| formula | symmetry | theory | lowest zone-center optical phonon frequency (negative if imaginary) [cm⁻¹] |
|---|---|---|---|
| WZr2S2Se4 | P3m1, no. 156 | r²SCAN+rVV10 | 22.79 |